Simulation summary

ordered Mg₀.₂Hg₀.₈S₀.₂Te₀.₄Se₀.₄ [Pm] by PBEsol → energy of mixing ΔE_mix (reference states: MgHg₄SSe₄ and MgHg₄STe₄, both in space group R3m) 6.253 meV per atom